Simulation summary

## Al_Hf at the (110) twin boundary in monoclinic HfO2, substituting on the most open Hf site, charge -1, one solute atom per 1.15 nm²
r²SCAN results
remark: not checked against measurements; no finite-size charge correction
E_seg vs. substitutional solute in bulk HfO2 (E_seg < 0: segregation favored): -0.43 eV

## bilayer of H-MoSTe (S-Mo-Te from the bottom) in AbA BaB stacking, sites lettered from the bottom, anions in capitals
HSE06 on r2SCAN+rVV10 geometries results
remark: not checked against measurements; rough, as the gap is nearly or fully closed
calculated band-gap energy: 0.1 eV

## reaction Ru(dmpd)2* → Ru(CH3C(CH)CHC(CH2)CH3)(dmpd)* + H* on Ru(0001), dmpd: 2,4-dimethylpentadienyl
harmonic transition-state theory on r2SCAN+rVV10//rev-vdW-DF2 results
remark: the same calculation in rev-vdW-DF2 missed its lab check on barriers
log10 of the forward rate constant in s⁻¹ at 200 °C: 11.9
log10 of the forward rate constant in s⁻¹ at 300 °C: 12.1
log10 of the forward rate constant in s⁻¹ at 400 °C: 12.3
log10 kb (s⁻¹ per site, unit coverages) at 300 °C: -16.9

## a shorted capacitor of tetragonal (P4mm) PbZr0.5Ti0.5O3 (001) between Co-ended CoAl(001) electrodes, 16 cation planes thick, ending in (Zr,Ti)O2 below and PbO above, ordered alloy, CsCl-type CoAl strained to fit the film, abrupt single-domain model
r2SCAN+rVV10 results
remark: not checked against measurements
first-order estimate of the voltage applied to the top electrode for equal stability of both polarities: -0.11 V

## c-BP, vanadium-on-boron substitution
DD-RSH-CAM results
distance between V and its nearest neighbor P in the 0 charge state: 2.19 Å
V off-site displacement, q = 0: 0.14 Å

## tetragonal P4mm PbZr0.5Ti0.5O3(001) ferroelectric capacitor with Ir(001) electrodes under short-circuit boundary conditions, 17 cation planes thick, ending in (Zr,Ti)O2, ordered alloy, fcc Ir strained to fit the film, abrupt single-domain model
PBEsol with a finer k-mesh on r2SCAN+rVV10 geometries results
remark: the same calculation in r2SCAN+rVV10 missed its lab check; carriers spilled into the film in r2SCAN+rVV10, so barriers and fields reflect a pinned band edge, not the interface; includes any change in the interface's bonding
electron barrier change ΔΦn upon polarization switching (away from the electrode minus toward it): 1.05 eV

## alpha-Al2O3 (R-3c), As on O's site, net spin 1 μB at charge 0 and 0 μB at charge -1
HISS results
configuration-coordinate difference ΔQ between the q = 0 and q = -1 equilibrium geometries: 1.33 amu^½ Å
maximum displacement of any atom between the q = 0 and q = -1 geometries: 0.12 Å

## 3C-SiC (F-43m, cubic), magnesium-on-silicon substitution, 3C polytype, charge +1, spin 3/2, about Td symmetry, nucleus: C with 3 Si at 1.86 Å and 1 Mg at 2.13 Å, with the most spin, mean of 4 alike
PBEsol on HSE06 geometries results
¹³C Fermi contact term a: 8.00 MHz
dipolar ¹³C hyperfine coupling constant T (A∥ = a_iso + 2T): 10.7 MHz
spin-up minus spin-down electron count in the atom's Voronoi cell: 0.368 electrons